Calculated properties

With r²SCAN+rVV10, we obtain for Sn$_{3}$Pb$_{2}$S$_{8}$ (C2/m, No. 12) a hole eff. mass (5° from [10$\bar{1}$]) of 0.42 m_0, an effective mass of holes in the b direction of 0.83 m_0 and a m$_{h}$ at 26° to the (001) plane normal of 1.4 m_0.
Calculations on γ-cuprous chloride with r²SCAN shifted to the HSE06 gap yield a long-wavelength index of refraction of 2.00, an ε$_{∞}$ of 4.02, a refractive index at 589 nm of 2.10, a photon energy hν at the 1 per micron onset of direct absorption of 2.42 eV, a computed offset of the absorption onset above the band gap of 0.01 eV and a photon energy hν at the 10 per micron onset of direct absorption of 5.07 eV. Measurements on it find a refractive index of 1.97 (nantokite) and an electronic permittivity of 3.57 (zincblende).
With DFT-r2SCAN, we obtain for CdPdGd$_{4}$ (F$\bar{4}$3m, No. 216) a shortest Gd–Pd distance of 2.89 Å, a smallest cadmium–cadmium separation d$_{min}$ of 3.13 Å and a shortest Gd–Cd distance of 3.33 Å.
With DFT-r2SCAN, we obtain for ZrCu7In5 (Imm2) a D(E$_{F}$) of 0.30 per eV per atom.
Calculations on YAl5 (P6322) with DFT-r2SCAN yield a reflectivity (450 nm) of 73 %, a reflectivity (550 nm) of 74 %, a reflectivity (633 nm) of 74 % and a reflectivity (650 nm) of 75 %.
With DFT-r2SCAN, we obtain for Sr2Ca5Sn3N2 (Cmmm) an interband imaginary permittivity ε″ at 0.5 eV of 11, an interband imaginary permittivity ε″ at 0.75 eV of 6.0, an interband imaginary permittivity ε″ at 1 eV of 5.1, an interband imaginary permittivity ε″ at 1.25 eV of 9.2, an interband imaginary permittivity ε″ at 1.5 eV of 16 and an interband imaginary permittivity ε″ at 2 eV of 9.9.
With r²SCAN+rVV10 shifted to the HSE06 gap, we obtain for RbNaSn2Br6 (R3) a computed offset of the absorption onset above the band gap of 0.08 eV, a photon energy hν at the 10 per micron onset of direct absorption of 2.93 eV, a direct contribution to the absorption coefficient at 589 nm of 0.00 per μm and an ideal solar cell efficiency for a 0.5 μm thick absorber with direct absorption only of 14.4 %.
Calculations on Ti$_{4}$AsN$_{2}$ (Cmcm, No. 63) with DFT-r2SCAN yield a mean atomic volume of 12.3 Å³ per atom.
Calculations on LaYNBr3 (C2/m) with r²SCAN+rVV10 yield an effective mass of holes in the b direction of 0.80 m_0.
Calculations on Zn$_{4}$AuRh (Immm, No. 71) with DFT-r2SCAN yield an average Bader volume per Rh atom of 17.5 Å^3, an average Bader volume per Au atom of 19.4 Å^3 and an average Bader volume per Zn atom of 12.0 Å^3.
Calculations on Au$_{9}$Zr (C2/m, No. 12) with DFT-r2SCAN yield a single-crystal elastic constant C46 of 4.0 GPa.
With DFT-r2SCAN, we obtain for Co$_{3}$W (I4/mmm, No. 139) an unscreened plasma frequency of 3.45 eV, a Fermi velocity v$_{F}$ (rms) of 3.16 ×10⁵ m/s, a ρ$_{0λ}$ product of 15.0 ×10⁻¹⁶ Ω m², a smallest intraband plasma frequency of 2.10 eV, a max. plasma freq. of 3.95 eV and a ρλ product along the best axis of 11.7 ×10⁻¹⁶ Ω m².
Calculations on BiGaCoLa$_{2}$ (P4/mmm, No. 123) with r²SCAN+rVV10 yield a mean interband ε″ (800–2500 nm) of 19.
Calculations on Pt$_{3}$Ru (P4/nmm, No. 129) with DFT-r2SCAN yield a ΔE$_{f}$ of -0.02 eV/atom.
Calculations on Ir$_{2}$BaB$_{2}$ (I4/mmm, No. 139) with DFT-r2SCAN yield a B quadrupolar coupling magnitude of 1.26 MHz and a B NQR frequency ν$_{NQR}$ (highest line) of 0.628 MHz.
Calculations on Mn$_{6}$O$_{11}$F (P1, No. 1) with r²SCAN+U shifted to the HSE06 gap yield a long-wavelength index of refraction of 2.82, an ε$_{∞}$ of 7.97, a refractive index at 589 nm of 3.33, a long-wavelength birefringence of 0.237, a Δn at 589 nm of 0.673 and a photon energy hν at the 1 per micron onset of direct absorption of 1.81 eV.
With DFT-r2SCAN, we obtain for Zn$_{3}$AuNi$_{2}$Zr$_{3}$ (P$\bar{6}$2m, No. 189) an unscreened plasma frequency of 3.50 eV, a Fermi velocity v$_{F}$ (rms) of 3.72 ×10⁵ m/s, a ρ$_{0λ}$ product of 15.8 ×10⁻¹⁶ Ω m², a smallest intraband plasma frequency of 2.44 eV, a max. plasma freq. of 4.98 eV and a ρλ product along the best axis of 8.38 ×10⁻¹⁶ Ω m².
With DFT-r2SCAN, we obtain for Pt$_{3}$RhY$_{2}$Ge$_{4}$ (P$\bar{4}$m2, No. 115) (remark: metallic, and in good metals electrons carry most of the heat) a Pugh ratio (K/G) of 3.61, a longitudinal sound velocity v$_{L}$ of 4.40 km/s, a transverse sound velocity of 1.98 km/s, an average sound velocity of 2.23 km/s, a θ$_{D}$ of 253 K and a minimum lattice thermal conductivity of 0.67 W/mK.
Calculations on GaCo$_{4}$Y$_{4}$ (C2/m, No. 12) with DFT-r2SCAN yield a ΔE$_{f}$ of -0.22 eV/atom.
Calculations on Li$_{6}$AtBr$_{5}$ (C2/m, No. 12) with r²SCAN shifted to the HSE06 gap + spin-orbit coupling yield a long-wavelength index of refraction of 1.89, an ε$_{∞}$ of 3.57, a refractive index at 589 nm of 1.93, a long-wavelength birefringence of 0.002, a Δn at 589 nm of 0.002 and a ν$_{d}$ of 29.
With r²SCAN+U, we obtain for V$_{9}$Zn$_{3}$O$_{16}$ (C2, No. 5) a Zn 3d orbital occupancy per atom of 9.9, a zinc 3d band centre (filled states only, valence band top at zero) of -6.50 eV, a V 3d orbital occupancy per atom of 3.2, a vanadium 3d band centre (filled states only, valence band top at zero) of -2.72 eV, an O 2p orbital occupancy per atom of 5.1 and an oxygen 2p band centre (filled states only, valence band top at zero) of -5.12 eV.
With DFT-r2SCAN, we obtain for UAlBa$_{2}$S$_{6}$ (Fm$\bar{3}$m, No. 225) a shortest Al–S distance of 2.39 Å, a shortest U–S distance of 2.57 Å and a shortest Ba–S distance of 3.51 Å.
Calculations on YEuSi$_{2}$O$_{7}$ (C2, No. 5) with r²SCAN shifted to the HSE06 gap yield a n(589 nm) at 25° from c of 1.69, an index of refraction for b-polarized light (589 nm) of 1.75 and a n(589 nm) at 37° from the a axis of 1.76.
With DFT-r2SCAN, we obtain for La2MgSn2 (P4/mbm) a single-crystal elastic constant C11 of 82.1 GPa, a single-crystal elastic constant C12 of 34.8 GPa, a single-crystal elastic constant C13 of 43.3 GPa, a single-crystal elastic constant C33 of 101 GPa, a single-crystal elastic constant C44 of 54.8 GPa and a single-crystal elastic constant C66 of 43.5 GPa.
With DFT-r2SCAN, we obtain for In$_{2}$AuS$_{3}$Cl (R$\bar{3}$m, No. 166) an average Bader volume per Au atom of 24.8 Å^3, an average Bader volume per In atom of 15.5 Å^3, an average Bader volume per S atom of 26.0 Å^3 and an average Bader volume per Cl atom of 28.9 Å^3.
With DFT-r2SCAN, we obtain for NiSc$_{3}$Si$_{3}$ (C2/m, No. 12) a single-crystal elastic constant C11 of 220 GPa, a single-crystal elastic constant C12 of 75.2 GPa, a single-crystal elastic constant C13 of 63.5 GPa, a single-crystal elastic constant C22 of 210 GPa, a single-crystal elastic constant C23 of 71.7 GPa and a single-crystal elastic constant C33 of 219 GPa.
With DFT-r2SCAN, we obtain for YTiSb (P4/nmm) an electric field gradient V$_{zz}$ at Sb of 2.89 ×10²¹ V/m², an EFG asymmetry parameter η at the Sb site of 0.42, a Sb quadrupolar coupling magnitude of 38.0 MHz and a Sb NQR frequency ν$_{NQR}$ (highest line) of 11.0 MHz.
Calculations on C$_{28}$H$_{32}$MnN$_{10}$O$_{8}$ (P$\bar{1}$, No. 2) with r²SCAN+rVV10 yield a ΔE$_{f}$ of -0.19 eV/atom.
Calculations on Pd$_{7}$Mg$_{3}$P$_{4}$ (C2/m, No. 12) with DFT-r2SCAN yield a N_4d(E$_{F}$) of Pd in states/(eV·Pd atom) of 0.35 and a N_3p(E$_{F}$) of P in states/(eV·P atom) of 0.60.
Calculations on KBaSbS4 (P21/m) with r²SCAN+rVV10 yield an electron effective mass of 0.62 m_0.
Calculations on Al$_{4}$Na$_{14}$O$_{13}$ (P2$_{1}$/c, No. 14) with DFT-r2SCAN yield an average Bader volume per Na atom of 9.2 Å^3, an average Bader volume per Al atom of 3.5 Å^3 and an average Bader volume per O atom of 20.8 Å^3.
With r²SCAN+rVV10, we obtain for PtSe$_{2}$O$_{5}$ (C2/c, No. 15) an effective electron mass in the b direction of 0.99 m_0, an effective mass of electrons along the crystallographic c axis of 1.2 m_0 and a m$_{e}$* (⊥ bc) of 17 m_0.